Q: What does PBEsol ΔSCF on r²SCAN+rVV10 geometries give for a C atom (in C4H12N2Sn; bonded to 3 H and N; C-N 1.44 Å) of the adsorbed product of the step O-Sn(NMe2)3* + H → O-Sn(NMe2)2* + HNMe2 (earlier: Sn(NMe2)4 binds at O-H and loses NMe2 as HNMe2) on α-cristobalite SiO2(101) with 4.9 single silanols per nm² (coverage 0.61 per nm²) (remark: not checked against measurements; the product may have lower forms)?
A: The ΔE_B(C 1s) vs. gas-phase Sn[N(CH3)2]4 (C bonded to 3 H and N) is 0.55 eV.

Q: What does PBEsol ΔSCF on r²SCAN+rVV10 geometries give for a C atom (in C2H5Zn; bonded to 3 H and C) of the adsorbed product of the step ZnEt2 → ZnEt* + Et* on bare Rh(111) surface (areal coverage of 1.01 per square nanometer) (remark: not checked against measurements; the product may have lower forms)?
A: The C 1s binding energy shift relative to C bonded to 3 H and C in gas-phase diethylzinc, after adding the work function of the adsorbate-free surface is -1.18 eV.